First-principles data

Within DFT-HSE06, ordered PbS0.2Se0.4Te0.4 (space group R-3m) (R-3m-type order, 14% pairs of dissimilar atoms) (remark: doubtful: it includes the strain energy of another functional's geometry) is found to have an energy relative to the R-3m ordering with 29% unlike pairs of 0.748 meV per atom.